At the r²SCAN level, ordered TiTa0.5Nb0.5N2 [R3m] shows a mean density of states in a window of roughly ±0.2 eV centred on E_F of 0.423 states/eV per atom. At the GGA-PBE level, an atomically thin sheet of ordered W0.25Mo0.75Se0.25Te1.75 (ε_biax = +1.5% in plane) shows a mean density of states in a window of roughly ±0.2 eV centred on E_F of 0.256 states/eV per atom. According to revPBE, TiNiGeSi [Pmn2_1] has a mean density of states in a window of roughly ±0.2 eV centred on E_F of 0.354 states/eV per atom. According to LDA, ordered WGe0.5Si1.5 [Amm2] (ε_biax = -2.25% in the (001) plane) has a mean density of states in a window of roughly ±0.2 eV centred on E_F of 0.143 states/eV per atom. At the r²SCAN level, V4C3N [Pm-3m] shows a mean density of states in a window of roughly ±0.2 eV centred on E_F of 0.556 states/eV per atom. According to GGA-PBE, Ti2WMoSi4 [Pmm2] (+1.5% biaxial strain in the (001) plane) has a mean density of states in a window of roughly ±0.2 eV centred on E_F of 0.422 states/eV per atom. At the vdW-DF level, Ge3C [P-4m2] (remark: doubtful) shows a mean density of states in a window of roughly ±0.2 eV centred on E_F of 0.103 states/eV per atom. According to optB88-vdW, theta-tantalum nitride has a mean density of states in a window of roughly ±0.2 eV centred on E_F of 0.035 states/eV per atom.